Calculated properties

Compound	Case	Functional	Remark	Size of the quadrupole coupling C_Q of ⁶⁷Zn (mean over 12 sites where that is Zn) [MHz]	Size of the quadrupole coupling C_Q of ⁶⁷Zn (lowest of 12 sites where that is Zn) [MHz]	Size of the quadrupole coupling C_Q of ⁶⁷Zn (highest of 12 sites where that is Zn) [MHz]	Scatter (1σ) of the size of the quadrupole coupling C_Q of ⁶⁷Zn (over 12 sites where that is Zn) [MHz]	Size of the quadrupole coupling C_Q of ⁶⁷Zn (mean over the 3 sites where it's bonded to 2 O and 1 H) [MHz]	Size of the quadrupole coupling C_Q of ⁶⁷Zn (mean over the 9 sites where it's bonded to 3 O and 1 H) [MHz]
InGaZnO₄ in a low-density amorphous state at 5.24 g/cm³	nearest metal to an H on metal at an O vacancy holding one H (charge -1; with two electrons trapped on metals)	LAK on r2SCAN geometries	such values missed their lab check; a learned potential made the glass; some sites may ionize in a larger cell; most sites are probably less stable than at charge +1	26.0	13.7	52.3	11.5	31.0	24.4